{"formula": "CsCl-type YRh", "xc": "DFT-PBEsol", "unit-cell edge length a [Å]": 3.382, "D_calc [g/cm^3]": 8.231, "mean distance to the closest neighbouring atom [Å]": 2.929, "measured": "a = 3.407 Å (B2 (CsCl type), superlattice lines not detected)"}
{"formula": "beta-tin selenide", "sg": "Cmcm", "case": "(010) in-plane biaxial strain of +1.5%", "xc": "rev-vdW-DF2", "maximum first-shell Sn–neighbour separation r_max [Å]": 3.068, "ε_⊥ (normal to the (010) plane) [%]": -0.316}
{"formula": "Ga2AlNAs2", "sg": "Cm", "xc": "vdW-DF-cx", "formation energy from the elements [eV per atom]": -0.41}
{"formula": "rhombohedral CdBe3SSe3", "sg": "R3m", "xc": "WC", "atomic volume [Å3/atom]": 18.8}
{"formula": "trigonal Sn2TiS3Se3", "sg": "P3m1", "xc": "PBE0", "calculated band gap E_g [eV]": 1.62}
{"formula": "rhombohedral TaAl5", "sg": "R-3c", "case": "[0001] axis strained by +2.25%, remaining dimensions unchanged", "xc": "DFT (LDA)", "calculated band gap E_g [eV]": 0.00}
{"formula": "rhombohedral Li2SnMoO6", "sg": "R3", "xc": "CHGNet 0.3.0 (machine-learned potential)", "atomic volume [Å3/atom]": 11.8}
{"formula": "monoclinic Y2ScInN4", "sg": "P2/m", "case": "(001) in-plane biaxial strain of -2.4%", "xc": "DFT-r2SCAN", "average electron effective mass [m_0]": 0.30}
{"formula": "InGaN2", "sg": "R3m", "xc": "DFT-PBEsol", "unit-cell edge length a [Å]": 3.350, "c lattice constant [Å]": 16.55, "D_calc [g/cm^3]": 6.583, "mean distance to the closest neighbouring atom [Å]": 1.992, "shortest N–X distance (X in the first shell) [Å]": 1.919, "maximum first-shell N–neighbour separation r_max [Å]": 2.167}
{"formula": "B6N3AsP2", "sg": "P31m", "xc": "DFT-PBE", "remark": "doubtful: it includes the strain energy of another functional's geometry", "formation energy from the elements [eV per atom]": -0.09}
{"formula": "trigonal InScNP", "sg": "P3m1", "case": "(0001) in-plane biaxial strain of +1.5%", "xc": "PET-OMAD-S (machine-learned potential)", "E(ε) − E(0) [meV atom⁻¹]": 4.375, "average in-plane stress (σ_xx + σ_yy)/2 (tensile > 0) [GPa]": 2.407}
{"formula": "B27 titanium monosilicide", "xc": "DFT-r2SCAN", "calculated band gap E_g [eV]": 0.00, "measured": "band gap 0 eV (metallic, no gap)"}
{"formula": "cubic potassium hexafluoronickelate(IV) (K2NiF6)", "sg": "Fm-3m", "xc": "DFT-PBE", "D_calc [g/cm^3]": 2.942, "mean distance to the closest neighbouring atom [Å]": 2.061, "unit-cell edge length a [Å]": 8.274, "avg. NN distance at the K site (12 neighbors) [Å]": 2.937, "measured": "a = 8.11 Å (cubic)"}
{"formula": "Ti3C2Si", "sg": "P63/mmc", "case": "+1.6% biaxial strain in the (0001) plane, other dimensions held", "xc": "DFT-PBE", "mean distance to the closest neighbouring atom [Å]": 2.232, "shortest Si–X distance (X in the first shell) [Å]": 2.732, "maximum first-shell Si–neighbour separation r_max [Å]": 2.732}
{"formula": "hexagonal Ca3Ag3PBi2", "sg": "P-6", "xc": "r²SCAN+D3(BJ)", "atomic volume [Å3/atom]": 23.5}
{"formula": "InGaO3", "sg": "R3c", "case": "+4.5% uniaxial strain along [0001], other dimensions held", "xc": "DFT-PBEsol", "lowest optical phonon frequency at Γ (imaginary shown as negative) [cm^-1]": 121.4}